Simulation summary

HSE06 on r²SCAN geometries predicts that Au dopant on the Ge lattice site at the Shockley partial with 30° between its line and Burgers vector in germanium (Fd3̄m, cubic) (Burgers vector 1/6⟨112⟩, line along ⟨110⟩, glide plane (111), core structure: glide set, with its core atoms paired along the line, one defect per 16.1 Å of line) (remark: the same calculation in r2SCAN missed its lab check in Si; an electronic state is unsure) has a binding energy to the dislocation in charge state -1 (positive = attractive) of 1.45 eV.

PBEsol on rescaled r²SCAN geometries predicts that a freestanding 1.43 nm thick membrane with (112̄0) surface orientation, made of Cu₂Al₃ (P3̄m1, trigonal) (7-layer slab at 300 K, current in the [11̄00] direction) (remark: not checked against measurements) has a width-normalized ballistic conductance of 9.13 G₀/nm, a ballistic conductance per unit cross-sectional area of 0.493 ×10¹⁵ S/m², a (G_bal/A)/(G_bal/A)_bulk of 0.834 and a ratio of electrical conductivity to that of the bulk for a common constant relaxation time of 0.646.

rev-vdW-DF2 gives the AlBrI₃* → AlI₃* + Br* step on Al-terminated D0₂₃-ZrAl₃(110) (remark: this method puts whole depositions too far uphill) a ΔEr (each adsorbed species calculated separately) of -1.21 eV.

HSE06 on r²SCAN geometries predicts that interstitial S in the core of the full 60° dislocation of elemental silicon (Fd3̄m, cubic) (Burgers vector 1/2⟨110⟩, line along ⟨110⟩, glide plane (111), core structure: glide set, with a 5/7 ring and its core atoms paired along the line, one defect per 15.4 Å of line) (remark: the same calculation in r2SCAN missed its lab check) has a binding energy to the dislocation in charge state 0 (positive = attractive) of 2.67 eV.

PBEsol + non-self-consistent spin-orbit coupling on rescaled r²SCAN geometries predicts that a freestanding 1.05 nm thick membrane with (100) surface orientation, made of OsAl (Pm3̄m, cubic) (7-atomic-layer slab, Al termination on both surfaces, 300 K, current ∥ [011]) (remark: not checked against measurements) has a ballistic conductance per unit width for a Fermi level shift of -0.2 eV of 11.4 G₀/nm, a ballistic conductance per unit width for a Fermi level shift of -0.1 eV of 11.6 G₀/nm, a ballistic conductance per unit width for a Fermi level shift of +0.1 eV of 9.90 G₀/nm and a ballistic conductance per unit width for a Fermi level shift of +0.2 eV of 7.70 G₀/nm.

r²SCAN on HSE06 geometries predicts that the Si_{Hf}–Oᵢ pair in hafnium dioxide (Pca2₁, orthorhombic) (charge +1, spin 1/2, about C1 symmetry, nucleus: Hf with 7 O at 2.02 to 2.26 Å, 3.11 Å from the atom with the most spin) (remark: the electron may be partly the host's own) has a Voronoi spin population of the atom of 0.009 electrons.

PBEsol ΔSCF on r²SCAN+rVV10 geometries predicts that a C atom (in a molecule with no bond to the surface; bonded to 3 H and C; one of 6 alike) of intact adsorbed W(NtBu)2(NMe2)2 on surface-hydroxylated (0001) α-Al₂O₃ (areal density of bridging OH = 15.3 nm⁻²) (areal coverage of 0.73 per square nanometer) (remark: not checked against measurements) has a core-level C 1s binding-energy shift (relative to C bonded to 3 H and C in gaseous W(NtBu)2(NMe2)2) of -0.80 eV.

PBE0-D3(BJ)//ωB97X-D3(BJ) gives the insertion channel of the gas-phase GeH₂ + SiBr₄ reaction leading to GeH₂BrSiBr₃ a ΔrH(298 K) of -191.1 kJ mol⁻¹.

rev-vdW-DF2 gives the reaction Rh(hfac)(CO)2* → Rh(CF3C(O)CC(CF3)O)(CO)2* + H* on Rh(111) precovered with 7.6 H per nm² (1.57 nm² cell, hfac: hexafluoroacetylacetonate) a transition-state C–H bond length for the bond being broken of 1.60 angstrom, a TS imaginary mode frequency with a frozen slab (absolute value) of 849 1/cm, a net Bader charge of the adsorbate at the transition state of -0.87 e and a ZPE correction to Ea,fwd of -0.17 eV.

HISS gives a single oxygen vacancy near the interface between (100)-oriented orthorhombic Hf₀.₅Zr₀.₅O₂ and the amorphous Al₂O₃ beneath it (3.9 Å into the amorphous Al2O3 from interface 2, at a site bonded to 3 Al, Fermi level at the VBM of orthorhombic Hf0.5Zr0.5O2, against O2 molecules) (remark: one site in one model; a nearby site is lower; a lower state of another sort isn't counted; includes a wider rearrangement of the stack; not converged with the cell's size; a lower structure may be missing; not checked against measurements) a formation energy of the +2 charge state of -3.20 eV.

HSE06 on r²SCAN geometries predicts that an In atom (neighbours O at 2.09, 2.12, 2.12, 2.20, 2.22 and 2.62 Å; nearest metal Ga at 2.93 Å; 3.94 Å from the defect) at an O vacancy with one H 3.3 Å away (charge 0; as H on metal; the missing O was bonded to 3 Ga; the metals nearest to the vacant site are Ga at 1.4 Å, Ga at 1.8 Å, Ga at 2.2 Å, Ga at 3.2 Å and Ga at 3.6 Å) in In-Ga-O in the amorphous phase (In:Ga at. ratio 1:5) (remark: not checked against measurements; a learned potential made the glass; this method's Ga and In couplings were 30 to 70% too small in two measured radicals; the isotropic part lacks core polarization; this form is never the stable one in HSE06) has a ¹¹⁵In Fermi contact hyperfine coupling of 32.5 MHz, a ¹¹⁵In HFCC (smallest-magnitude principal component) of 32.1 MHz, a second-strongest principal hyperfine coupling to the indium-115 nucleus of 32.2 MHz and a largest-magnitude eigenvalue of the In-115 hyperfine matrix of 33.1 MHz.

HSE predicts that a Mo_{Ti} center in rutile titania (P4₂/mnm, tetragonal) (total spin moment of 1 μB in the +1 charge state and 2 μB in the 0 charge state) (remark: depends on the cell's size) has a charge-state transition level (0/+1) referenced to the VBM of 2.55 eV and a charge-state transition level (0/+1) under the CBM of 0.87 eV.